non-crystalline In-Zn oxide of metal composition In:Zn = 1:1, O atom (bonded to 2 In and 2 Zn at 2.01 to 2.28 Å), sample 6, generated by quenching, no defect introduced by LAK on r2SCAN geometries (remark: such values missed their lab check; a learned potential made the glass) → ¹⁷O C_Q 1.51 MHz
aqueous-phase [ReO3(C4H5O6)(H2O)], octahedral, singlet, ligand bound by 1 alcohol O and 1 carboxyl O, protonated at alcohol O and carboxyl O ×2; ligand, in any protonation state: L-tartrate by ωB97M-V/SMD//B3LYP-D4 with 12 explicit outer waters → total IAO charge of the explicit outer hydration shell 0.28 e
HfSiO4 [I41/amd], Si on Hf's site next to a vacancy of O, in its lowest form at each charge by DD-r2SCAN (remark: the supercell may bias an open shell's anisotropy; not checked against measurements) → strain derivative of the defect formation energy, dE_f/dε, for biaxial tension in the (001) plane, q = -1, EF at the VBM 31 meV/%, strain sensitivity of the defect formation energy under [100] uniaxial tensile stress, signed minimum over orientations (q = -1, Fermi level at VBM) -16 meV/%, strain coefficient of the formation energy (tension positive) for uniaxial loading along [100] with free lateral relaxation, most positive over orientations, charge -1, Fermi level at EV 45 meV/%
the aqueous half-reaction [VOF5]²⁻ + H⁺ + e⁻ ⇌ [VF5(OH)]²⁻ by ωB97M-V/SMD//B3LYP-D4 with 12 explicit outer waters (remark: the method's mean absolute error on like measurements is 0.19 V) → E°_red (vs. SHE) 0.99 V
solid Os(C18H30)(cod) (C18H30 has SMILES CCc1c(CC)c(CC)c(CC)c(CC)c1CC), hypothetical molecular crystal built by substitution into the Ru analogue's structure, P-1, 2 f.u. per primitive cell by PBE0-D4//rev-vdW-DF2 (remark: the same calculation in rev-vdW-DF2 missed its lab check on differences between like compounds) → ΔE_sub (static, no vibrations) 122.7 kJ mol⁻¹, heat of sublimation at 298 K (approximated as static energy − 2RT) 117.8 kJ mol⁻¹, D4 contribution to ΔE_sub (static) 147.7 kJ mol⁻¹
Ni(acac)2 adsorbed on Ni/Si-terminated NiSi(111) precovered with 5.2 Cl per nm², 1.54 nm² cell, acac: acetylacetonate by RPBE//rev-vdW-DF2 (remark: the same calculation in rev-vdW-DF2 missed its lab check on clean surfaces; the layer rearranges into a higher form than its reference, and a lower one may exist; the search may have missed a lower arrangement of the layer) → adsorbate binding energy (negative = attractive) 1.68 eV, change in E_ads with respect to the pristine surface (positive = less strongly bound) 1.69 eV
the gas-phase ligand exchange Hf(N(CH3)2)4 + BCl3 → Hf(N(CH3)2)3Cl + BCl2N(CH3)2 by ωB97X-D3(BJ) → Hf–Cl internuclear separation for the new bond in the first-listed product 2.41 Å, Mayer bond order of the new Hf-Cl bond in the first product 1.01, Hirshfeld charge q(Hf) in the first product 0.65 e, r(B–N) for the bond formed in the second product 1.39 Å, MBO of the newly formed B–N bond in product 2 1.48, net charge on B in the second product from Hirshfeld population analysis 0.16 e
non-crystalline Ga-Zn oxide of metal composition Ga:Zn = 5:1, Ga atom (bonded to 4 O; 2.84 Å from the defect) at an O vacancy holding one H (charge +1; as H on metal; the missing O was bonded to 2 Ga and 1 Zn; nearest metals Ga at 1.7 Å, Zn at 2.0 Å, Ga at 2.5 Å, Ga at 2.8 Å and Ga at 3.2 Å) by LAK on r2SCAN geometries (remark: such values missed their lab check; a learned potential made the glass) → C_Q (e²qQ/h) of ⁷¹Ga 24.9 MHz
corundum (Al2O3), pair made of substitutional nitrogen on the oxygen site and substitutional zirconium on the aluminum site (N_O–Zr_Al), charge +1, spin 1/2, about C1 symmetry, nucleus: N with 3 Al at 1.91 to 2.05 Å and 1 Zr at 2.18 Å, part of the defect and with the most spin by hybrid DFT (HSE06) → smallest-magnitude principal value of the ¹⁴N hyperfine tensor -15.7 MHz, nitrogen-14 hyperfine interaction tensor eigenvalue with the middle absolute value -16.2 MHz, largest-magnitude principal value of the ¹⁴N hyperfine tensor 97.6 MHz, core contribution to A_iso(¹⁴N) -37.4 MHz
GaN (wurtzite), Li content 8.33% and Hf content 16.7% of cation sites, stress-free, single Ga36Hf8Li4N48 special quasirandom structure, collective polarization reversal through the hexagonal-BN-like intermediate by HSE06 on r2SCAN+rVV10 geometries (remark: not checked against measurements) → transition-state energy for polarization switching, relative to the initial polar state 266.4 meV per formula unit
α-quartz O2Si [P3221], pair made of substitutional hafnium on the silicon site and interstitial copper (Hf_Si–Cu_i), +2 charge state, S = 1/2, symmetry close to C1 by DD-PBE0 on HSE06 geometries → total spin population on the Cu atoms 0.85 electrons, total spin population on the Hf atoms 0.00 electrons, total spin population on the O atoms 0.15 electrons, total spin population on the Si atoms 0.00 electrons
Re5 cluster adsorbed on monolayer MoSe2, lowest-energy structure found, unreacted with the surface by DFT (PBEsol) (remark: the same calculation in r2SCAN+rVV10 missed its lab check; rests on an intact structure that is metastable against reacting with the surface) → Eb/n relative to isolated adatoms (positive = attractive) 3.28 eV, energy to remove one atom from the cluster as an isolated adatom 4.41 eV, fragmentation energy into adsorbed clusters of 3 and 2 atoms 5.59 eV
near-interface V_As plus N for Al2O3 on Ga-terminated GaAs(001), GaAs side, 1.7 Å from interface 1, i.e. the upper (001) face of GaAs with cation termination meeting Al2O3 by hybrid DFT (HSE06) (remark: one site in one model; the defect moves or rebonds away from this site; includes a wider rearrangement of the stack; a lower state of another sort isn't counted; not checked against measurements) → energy gain upon attaching an isolated nitrogen atom with the electron chemical potential at the VBM of GaAs 4.93 eV, binding energy relative to an isolated N atom with the Fermi level at midgap of GaAs (positive = bound) 5.55 eV
4H-CSi [P63mc], pair made of substitutional oxygen on the carbon site and a carbon-site vacancy (O_C–V_C), first defect on the hexagonal (h) and second on the cubic (k) C site, net magnetic moment 1 μB when the charge is +1 and 0 μB when it is 0 by r2SCAN + one-dimensional multiphonon theory with HSE06 coupling (remark: from an extrapolated curve; other routes probably dominate; such values missed their lab check badly, and real capture can be far faster) → electron capture cross section by direct multiphonon emission at 300 K for the defect in charge state +1 5.6e-18 cm², direct multiphonon hole capture cross-section at 300 K, charge state 0 5.1e-18 cm²
hydroxylated monoclinic ZrO2(001), with 7.5 bridging OH per nm², reaction O-H* + Ti(NMe2)4 → O-Ti(NMe2)3* + HNMe2 (first ligand exchange), 1.07 nm² cell by r2SCAN+rVV10 → Δμz per cell (z outward, surface after the step minus surface before, any gaseous product removed) 0.54 e Å
bulk Sc2O3 [Ia-3], etch reaction 1/2 Sc2O3(s) + 3 CF3COOH(g) → Sc(CF3COO)3(g) + 1.5 H2O(g) by rev-vdW-DF2//r2SCAN+rVV10 (remark: only r2SCAN+rVV10 has a lab check's verdict) → overall reaction energy, normalised to the number of atoms removed 0.71 eV